First-principles data

According to PBEsol on HSE06 geometries, a pair made of a Ge vacancy and F in an interstitial position in zinc-blende SiGe (F-43m, no. 216) (an ordered alloy, charge -2, spin 1/2, about Cs symmetry, nucleus: F with 1 Si at 1.62 Å, part of the defect, 2.77 Å from the atom with the most spin) has a local spin population from Voronoi analysis of 0.017 electrons.

At the DD-PBE0 on HSE06 geometries level, a pair made of substitutional C on the Si site and substitutional Sn on the Si site in α-quartz silicon(IV) oxide (P3_221, no. 154) (charge +1, spin 1/2, about C1 symmetry, nucleus: Si with 4 O at 1.61 to 1.62 Å, 4.16 Å from the atom with the most spin) shows a local spin population from Voronoi analysis of 0.000 electrons.

At the DD-PBE0 on HSE06 geometries level, a pair made of substitutional Al on the Hf site and H in an interstitial position in monoclinic hafnium(IV) oxide (charge -1, spin 1/2, about C1 symmetry, nucleus: Hf with 7 O at 2.06 to 2.28 Å, 3.27 Å from the atom with the most spin) (remark: this charge is never the stable one) shows a local spin population from Voronoi analysis of 0.098 electrons.

At the PBEsol on HSE06 geometries level, P on Si's site next to a vacancy of N in beta-Si3N4 (P63/m) (charge -1, spin 1/2, on the N site with 3 Si at a mean 1.74 Å, about C1 symmetry, nucleus: Si with 4 N at 1.72 to 1.74 Å, 5.4 Å from the atom with the most spin) (remark: this charge is never the stable one) shows a local spin population from Voronoi analysis of 0.010 electrons.

At the r2SCAN on HSE06 geometries level, a pair made of a substitutional N atom and a substitutional Pt atom in elemental silicon (Si) (charge 0, spin 1/2, about C1 symmetry, nucleus: Si with 4 Si at 2.35 to 2.38 Å, 3.81 Å from the atom with the most spin) (remark: this charge is never the stable one) shows a local spin population from Voronoi analysis of 0.038 electrons.

At the r2SCAN on HSE06 geometries level, substitutional W on the Si site in 4H-carborundum (P6_3mc, no. 186) (4H polytype, charge 0, spin 1, on the quasi-cubic site of Si, about C3v symmetry, nucleus: W with 4 C at 2.02 to 2.07 Å, part of the defect and with the most spin) shows a local spin population from Voronoi analysis of 1.358 electrons.

At the PBEsol on HSE06 geometries level, a pair made of an O vacancy and an O vacancy in monoclinic zirconium(IV) oxide (P2_1/c, no. 14) (charge +1, spin 1/2, on the O site with 4 Zr at a mean 2.21 Å and the O site with 3 Zr at a mean 2.09 Å, about C1 symmetry, nucleus: Zr with 5 O at 2.03 to 2.23 Å, 3.47 Å from the atom with the most spin) shows a local spin population from Voronoi analysis of 0.208 electrons.

According to DD-PBE0 on HSE06 geometries, substitutional Cr on the Ga site in gallium mononitride (GaN) (charge +1, spin 1, about C3v symmetry, nucleus: Cr with 4 N at 1.87 to 1.88 Å, part of the defect and with the most spin) has a local spin population from Voronoi analysis of 1.971 electrons.

At the hybrid DFT (HSE06) level, substitutional Cu on the Si site in sinoite (disilicon dinitride oxide) (charge -2, spin 1/2, about C1 symmetry, nucleus: Si with 1 O at 1.57 Å and 3 N at 1.74 to 1.75 Å, 3.02 Å from the atom with the most spin) shows a local spin population from Voronoi analysis of 0.004 electrons, an integrated s spin density inside the atomic PAW sphere of 0.001 electrons, a PAW-sphere p spin population of the atom of 0.002 electrons and a Nd↑ − Nd↓ in the atom's PAW sphere of 0.002 electrons.

According to hybrid DFT (HSE06), a pair made of substitutional Si on the Al site and H in an interstitial position in corundum (aluminum(III) oxide) (charge -1, spin 1/2, about C3 symmetry, nucleus: Si with 1 H at 1.41 Å and 3 O at 1.80 Å, part of the defect and with the most spin) has a local spin population from Voronoi analysis of 0.554 electrons, an integrated s spin density inside the atomic PAW sphere of 0.225 electrons, a PAW-sphere p spin population of the atom of 0.150 electrons and a Nd↑ − Nd↓ in the atom's PAW sphere of 0.009 electrons.

According to hybrid DFT (HSE06), substitutional Si on the N site in aluminium nitride (AlN) (charge +2, spin 3/2, about C3v symmetry, nucleus: Si with 4 Al at 2.39 to 2.42 Å, part of the defect and with the most spin) has a local spin population from Voronoi analysis of 1.451 electrons, an integrated s spin density inside the atomic PAW sphere of 0.024 electrons, a PAW-sphere p spin population of the atom of 0.675 electrons and a Nd↑ − Nd↓ in the atom's PAW sphere of 0.014 electrons.

According to PBEsol on HSE06 geometries, a vacancy of Ge next to interstitial F in diamond-cubic Ge (Fd-3m) (at the measured lattice, charge -2, spin 1/2, about C1 symmetry, nucleus: Ge with 4 Ge at 2.45 to 2.49 Å, 7.57 Å from the atom with the most spin) (remark: probably depends on the cell's size; sensitive to the k-mesh) has a local spin population from Voronoi analysis of 0.029 electrons.

According to hybrid DFT (HSE06), an Y vacancy in cubic yttrium sesquioxide (Ia-3, no. 206) (charge +2, spin 3/2, on the Y site with 6 O at a mean 2.28 Å, about C2 symmetry, nucleus: Y with 6 O at 2.22 to 2.32 Å, 2.29 Å from the atom with the most spin, mean of 2 alike) (remark: the state is in doubt; the ground state is unsure) has a local spin population from Voronoi analysis of -0.008 electrons, an integrated s spin density inside the atomic PAW sphere of -0.001 electrons, a PAW-sphere p spin population of the atom of -0.005 electrons, a Nd↑ − Nd↓ in the atom's PAW sphere of -0.010 electrons and a f-electron spin density integrated over the atomic PAW sphere of 0.001 electrons.